LDA gives NaGaO2 [P3m1] (on the lattice of CuGaO2) an average nearest-neighbor distance ⟨dNN⟩ of 1.833 Å and a mean bond length between the Na site and its 4 nearest neighbours of 2.038 Å.
PBEsol predicts that O6 Sn1 Ti1 Zn2 [R3] (at the lattice parameters of Cd₂TiSnO₆) has an average nearest-neighbor distance ⟨dNN⟩ of 1.967 Å and a mean bond length between the Zn site and its 6 nearest neighbours of 2.354 Å.
PBEsol predicts that Hf1 N4 Ti7 [Imm2] (shear strain of +2.25% between the [010] and [001] directions) has an average nearest-neighbor distance ⟨dNN⟩ of 2.059 Å, a distance from nitrogen to the closest atom in its first coordination shell of 2.033 Å and a maximum first-shell bond length around nitrogen of 2.166 Å.
PBEsol gives Al5 B1 P6 [Cm] (at the lattice parameters of Ga₅BP₆) an average nearest-neighbor distance ⟨dNN⟩ of 2.187 Å and a mean bond length between the Al site and its 4 nearest neighbours of 2.350 Å.
PBE+D3(BJ) predicts that Mo1 S2 Se2 Ti1 [P-6m2] (at the lattice parameters of WMoSe₂S₂) has an average nearest-neighbor distance ⟨dNN⟩ of 2.464 Å and a mean bond length between the Ti site and its 6 nearest neighbours of 2.515 Å.
PBE predicts that Al1 As5 In4 [I-4] (at the lattice parameters of In₄AlP₅) has an average nearest-neighbor distance ⟨dNN⟩ of 2.484 Å and a mean bond length between the As site and its 4 nearest neighbours of 2.540 Å.
PBE predicts that La1 Na1 O12 Sr2 Ti4 [P-42m] (under biaxial strain of +1.6% in the (001) plane, other dimensions fixed) has an average nearest-neighbor distance ⟨dNN⟩ of 2.111 Å, a distance from lanthanum to the closest atom in its first coordination shell of 2.562 Å and a maximum first-shell bond length around lanthanum of 2.934 Å.
PBEsol gives β-nickel monoaluminide (under biaxial strain of +1.6% in the (110) plane, other dimensions fixed) an average nearest-neighbor distance ⟨dNN⟩ of 2.493 Å, a distance from aluminum to the closest atom in its first coordination shell of 2.493 Å and a maximum first-shell bond length around aluminum of 2.519 Å.